Calculated properties

Calculations on Cu2IrHg (P4/mmm) with HSE03 yield a density of states within about 0.2 eV of the Fermi energy of 0.461 states/eV per atom and a mean magnitude of the group velocity on the Fermi surface of 4.930 10⁵ m/s.
Calculations on Ti<sub>4</sub>Ta<sub>4</sub>CrMo (P-1, No. 2) (-3.6% equibiaxial strain in (001)) with LDA yield a density of states within about 0.2 eV of the Fermi energy of 1.327 states/eV per atom.
Calculations on TiNb5 (C2/m) with HSE yield a density of states within about 0.2 eV of the Fermi energy of 1.129 states/eV per atom.
Calculations on Ta2Al3Pb (Fmmm) with r2SCAN+SOC yield a density of states within about 0.2 eV of the Fermi energy of 0.300 states/eV per atom.
Calculations on WVC<sub>2</sub> (R-3m, No. 166) with LDA yield a density of states within about 0.2 eV of the Fermi energy of 0.535 states/eV per atom and a mean magnitude of the group velocity on the Fermi surface of 5.591 10⁵ m/s.
With HSE12s+SOC, we obtain for BaCu<sub>4</sub>As<sub>2</sub> (Cmmm, No. 65) (-1.2% equibiaxial strain in (100)) a density of states within about 0.2 eV of the Fermi energy of 0.286 states/eV per atom and a direction-averaged in-plane stress σ<sub>ip</sub> (positive for tension) of -1.676 GPa.
Calculations on Nb<sub>5</sub>Ag (Cmmm, No. 65) (+1.5% uniaxial deformation along [100]) with r2SCAN+D3(BJ) yield a density of states within about 0.2 eV of the Fermi energy of 0.909 states/eV per atom, a ΔE vs. the undeformed cell of 1.856 meV per atom and a uniaxial stress σ (positive in tension) of 2.160 GPa.
With LDA, we obtain for SrAg2GeSi (I4mm) a density of states within about 0.2 eV of the Fermi energy of 0.300 states/eV per atom.